DFT results

LDA predicts that Pca2₁ Hf$_{0.75}$Zr$_{0.25}$O$_2$ (mechanically free, single Hf$_{24}$Zr$_8$O$_{64}$ SQS, monodomain, long axis as 1, polarization as 3, sign of P taken from the fluorite reference) (remark: not checked against measurements) has an elastic constant C$_{11}$ of 426 GPa, an elastic constant C$_{22}$ of 413 GPa, an elastic constant C$_{33}$ of 396 GPa, an elastic constant C$_{23}$ of 139 GPa, an elastic constant C$_{13}$ of 134 GPa and an elastic constant C$_{12}$ of 172 GPa.
ωB97M-V//r2SCAN+rVV10 predicts that the reaction HfBr2* + F* + HBr(g) → HfBr3* + HF(g) at a top Hf atom (originally bonded to 5 F and 1 O) on a-HfO$_2$ surface, F surface density 6.7 nm⁻² (simulation cell with a 1.19 nm² cross-section parallel to the surface) (remark: not checked against measurements; a state may be metastable; one patch of a glass that a learned potential made; the surface is metastable, as it has a lower form) has a reaction energy of the ligand uptake step of 0.25 eV.
LC-ωPBE-D3(BJ)/SMD//B3LYP-D4 gives the reaction NH$_2$OH + Si(OH)$_3$(OB(OH)$_2$) → B(OH)$_2$(ONH$_2$) + Si(OH)$_4$ in aqueous solution (non-ionized species at 1 mol·L⁻¹ in pure water, solvent not modeled explicitly) (remark: checked against only a few measurements) a reaction free energy at 25 °C of -3.3 kJ mol⁻¹.
HSE06-D3(BJ)//r2SCAN+rVV10 gives the etch step (*N)ZrF3 + HF(g) → *NH + ZrF4(g) (HF breaking the last Zr-N back bond; once the site has reacted with 2 HF; Zr in place of the reacting Si atom; the site also has a dative bond to *NH2) on β-Si3N4(0001) with 6.0 NH2 and 6.0 NH per nm² (1.50 nm² cell) a calculated thin-slab bandgap (before the etch step, surface states included) of 4.68 eV, a HOMO level of the slab before the etch step (E$_{vac}$ = 0) of -5.69 eV, a position of the slab's lowest empty level prior to reaction, with the vacuum level set to zero of -1.01 eV, a calculated thin-slab energy gap at the reaction saddle point, taking surface states into account of 4.89 eV, a calculated HOMO–LUMO gap of the thin slab after the step (including surface states, any gaseous product removed) of 4.17 eV and a highest occupied energy level of the slab relative to vacuum after the reaction step and removal of any gaseous product of -4.89 eV.
r2SCAN predicts that fluorine substituting for oxygen in amorphous indium gallium zinc oxide (In:Ga:Zn = 1:4:1) (site: O, original coordination: 3 Ga (1.81, 1.93, 1.94 Å), Fermi level: CBM, reference states: ½F$_2$ and ½O$_2$) (remark: a learned potential made the glass; not checked against measurements; one site in one model) has a defect formation energy, q = +1 of -0.46 eV.
r2SCAN gives a Zn atom (bonded to 3 O; to 4 O without the defect; 3.20 Å from the defect) at interstitial H (charge -1; as a hydroxyl; nearest metals Ga at 2.7 Å, Zn at 2.7 Å, In at 2.9 Å, In at 2.9 Å and In at 3.1 Å) in amorphous In-Ga-Zn-O (In:Ga:Zn = 2:2:1) (remark: not checked against measurements; a learned potential made the glass; metals trap two of the electrons, and in HSE06 such forms are almost never as stable as charge +1; without the cell's charged background, about 0.2 eV higher per unit of positive charge; with the core hole its sign may differ) an initial-state contribution to the Zn 1s binding energy shift from the average over Zn atoms in the defect-free film of 0.55 eV and a defect-induced initial-state shift in the Zn 1s binding energy of the same atom of 0.46 eV.
HSE06 gives an N vacancy near the interface of SiO$_2$ on the polar faces of GaN (1.3 Å into the GaN from interface 1, the Ga face, (0001), of GaN against SiO2, at a site bonded to 4 Ga, Fermi level at the VBM of GaN, against N2 molecules) (remark: one site in one model; not checked against measurements) a formation energy (q = -2) of 10.35 eV and a formation energy (q = -3) of 14.57 eV.
r2SCAN+rVV10 gives polar orthorhombic (Pca21) HfO2 with Y on 6.25% of the cation sites, compensating vacancies on 1.56% of the O sites and uncompensated vacancies on 1.56% of the O sites (stress-free, one quasi-random Hf30Y2O62 cell, uniform polarization reversal through the tetragonal structure) a mean anion displacement relative to the cations of 0.548 Å and a path-averaged dynamical charge of the anion of -1.94 e.
r2SCAN predicts that a Ga atom (bonded to 5 O; 3.91 Å from the defect) at an O vacancy holding one H (charge -1; as H on metal; the missing O was bonded to 2 In and 1 Ga; nearest metals In at 1.4 Å, In at 2.1 Å, Ga at 2.7 Å, Ga at 3.2 Å and Zn at 3.2 Å) in low-density non-crystalline InGaZnO$_4$ (mass density 5.53 g/cm³) (remark: such values missed their lab check; a learned potential made the glass; it may ionize in a larger cell; metals trap two of the electrons, and in HSE06 such forms are almost never as stable as charge +1; the sign means little, as η is near 1) has a nuclear quadrupole coupling constant C_Q of ⁷¹Ga of 20.7 MHz and a quadrupolar asymmetry parameter η$_Q$ of 0.97.
DD-PBE0 on HSE06 geometries gives a Fe$_{\mathrm{i}}$ center in quartz (SiO$_2$) in P3$_2$21 (charge +2, spin 2, about C1 symmetry, nucleus: Si with 4 O at 1.58 to 1.67 Å, 2.85 Å from the atom with the most spin, mean of 2 alike) a Voronoi atomic spin population ρ of 0.000 electrons.
ωB97M-V//ωB97X-D3(BJ) gives the SnCl$_2$(OH)⁺ + OH dissociation channel of isolated SnCl$_2$(OH)$_2$⁺ (remark: not checked against measurements) a 0 K dissociation energy of 1.23 eV.
RPBE predicts that Mo/Ag(2 ML)/Mo(110) with the overlayer pseudomorphic, single adatom (remark: the same calculation in r2SCAN+rVV10 missed its lab check on metal adatoms; a lower site may have been missed; the added element's arrangement is assumed) has an energy of adsorption from the free atom (negative for stable adsorption) of -1.727 eV.
r2SCAN on r2SCAN+rVV10 geometries predicts that a Cl atom (bonded to 3 Ru of the surface; one of 2 alike) of the adsorbed product of the step MoO2Cl* → MoO2* + Cl* (earlier: MoO2Cl2 dissociates at its bond to Cl) on clean Ru(0001) (surface coverage 0.99 nm⁻²) (remark: the product may have lower forms) has a Bader charge on Cl in the ground state of -0.43 e, a Q$_{Bader}$ of Cl (final state, incl. core-hole charge) of -0.01 e and a screening electrons gained by the adsorbate with the core hole (Bader count, which overstates charge transfer) of 0.65.
RPBE gives Cl on Al's site in RuAl in Pm-3m (remark: not checked against measurements) a formation energy above that of the most favorable Cl site, at the Ru-rich extreme where the formation energy of a native defect falls to zero of 0.00 eV, a formation energy above that of the most favorable Cl site, at the Al-rich extreme where the formation energy of a native defect falls to zero of 1.63 eV and a defect formation energy relative to the lowest-energy Cl site, with chemical potentials halfway between their extremes of 0.59 eV.
ωB97X-D3(BJ) gives the gas-phase silylation Al(C2H5)3 + SiH4 → Al(C2H5)2(SiH3) + C2H6 an entropy change from separated reactants to the transition state on the singlet potential energy surface at 298 K and 1 bar of -137.1 J/(mol K) and a ΔZPVE from the separated reactants to the singlet TS of 4.0 kJ mol⁻¹.
CCSD(T) with measured sublimation enthalpies predicts that the reaction RhCp(CO)2(g) + 23/12 O2(g) → Rh(s) + 2/3 CpH(g) + 5/3 CO2(g) + 2 CO(g) + 1/2 H2O(g) has a heat of reaction at 298 K (ΔH) of -7.84 eV.
HSE06 on r2SCAN geometries gives an O atom (bonded to 3 Ga; 3.10 Å from the defect) at an O vacancy holding one H (charge -1; as H on metal; the missing O was bonded to 3 Ga; nearest metals Ga at 1.5 Å, Ga at 1.7 Å, Ga at 2.1 Å, Ga at 3.2 Å and Ga at 3.4 Å) in amorphous oxide of Ga and Zn in the atomic ratio 5:1 (remark: such values missed their lab check; a learned potential made the glass; metals trap two of the electrons, and in HSE06 such forms are almost never as stable as charge +1) a ¹⁷O quadrupole coupling constant (C_Q) of 6.14 MHz.
HSE06 on r2SCAN geometries predicts that an O atom (bonded to 2 Ga and 1 Zn; 3.10 Å from the defect) at an O vacancy holding one H (charge -1; as H on metal; the missing O was bonded to 2 Ga and 1 Zn; nearest metals Zn at 1.2 Å, Ga at 1.8 Å, Ga at 2.2 Å, Zn at 3.1 Å and Zn at 3.6 Å) in amorphous In-Ga-Zn-O (In:Ga:Zn = 1:3:2) (remark: such values missed their lab check; a learned potential made the glass; metals trap two of the electrons, and in HSE06 such forms are almost never as stable as charge +1; includes a lasting rearrangement of the glass) has a ¹⁷O quadrupole coupling constant (C_Q) of 4.25 MHz.
rev-vdW-DF2 gives the band of the Al-O stretch of OH bonded to two Al and Hf (mixed with the skeletal bend at Al bonded to six O; the higher in wavenumber of 2 such; one mode per cell) at the reacting site after the step O-H* + O-HfCl3* → (O)2HfCl2* + HCl (earlier: HfCl4 binds at O-H and loses Cl as HCl) on hydroxylated α-Al$_2$O$_3$(0001) surface with 15.3 bridging OH groups per nm² (cell covering 1.4 square nanometres) (remark: such values missed their lab check in r2SCAN+rVV10; the product may have lower forms; less sure, as it couples to atoms that were held) a harmonic vibrational frequency of 678 1/cm.
HSE06-D3(BJ)//r2SCAN+rVV10 predicts that the etch step Cl2(g) → Cl (on a further Si) + Cl (on a further Si), with the surface's Si-Si and Si-Si parted (the first reaction of Cl2 near the Ge-Si back bond of (*Si)GeCl3) on Si(111) with every top Si atom bearing a single H (simulation cell with a 1.15 nm² cross-section parallel to the surface) (remark: not checked against measurements) has an adsorption energy before reaction (negative if bound) of -0.28 eV and a reaction energy relative to the separated reactants of -0.79 eV.
CCSD(T)//PBE0-D3(BJ) gives the gas-phase reaction Al(tBu)3 + H2O → Al(tBu)2(OH) + isobutane (remark: not checked against measurements; the reactants first form a complex; the barrier from the reactants' complex may be much higher) a single-step enthalpy of the transition state relative to separated reactants at 298 K of -15.7 kJ mol⁻¹.
HSE06 predicts that interstitial Mn in diamond-cubic Ge in Fd-3m (in its lowest form at each charge) has a relaxation volume for q = +2, E$_F$ at the VBM of 17.0 Å³, a relaxation volume at charge +2, Fermi level at the bottom of the conduction band of 33.2 Å³, a biaxial strain coefficient of the formation energy ((001) plane, tensile strain positive) in charge state +2, Fermi energy at the valence-band maximum of -100 meV/% and a rate of change of formation energy with axial tensile strain, stress applied along [110] only, charge +2, electron chemical potential at the valence band maximum of -49 meV/%.
PBEsol (partly with r2SCAN force constants) + T-matrix and Boltzmann transport gives a F$_{\mathrm{N}}$ center in alpha-GaN (neutral, off-site F, vacancy–interstitial-like, directionally averaged) (remark: the same calculation in r2SCAN missed its lab check; rough, as it's largely extrapolated to long waves) a phonon thermal conductivity at 300 K and a defect density of 1 × 10²¹ cm⁻³ of 22.8 W/m-K.
RPBE//r2SCAN+rVV10 gives the reaction MoCp2H2 → C10H11Mo* + H* (by C-H scission, with further changes of bonds; MoCp2H2 = bis(cyclopentadienyl)dihydridomolybdenum) on bare TiSi$_2$(001) in the C54 phase (cell footprint 1.57 nm²) (remark: not checked against measurements; other bonds change too; the slab has a lower form) an E(adsorbed products) − E(separated reactants) of -0.25 eV.